DFT results

Task: estimate the r2SCAN on r2SCAN+rVV10 geometries result for a surface O atom (bonded to H and Si, and to In of the adsorbate; donating an H bond to O; 1.3 Å below the adsorbate-free surface's top heavy atom) beside intact adsorbed InMe3 on amorphous SiO2 with 4.1 OH per nm² (coverage 0.69 per nm²) (remark: one small patch, and a learned potential made the glass; the surface is metastable, as it has a lower form).
Answer: ground-state q_Bader(O) -1.45 e and q_Bader(O) with the core hole (hole charge included) -1.03 e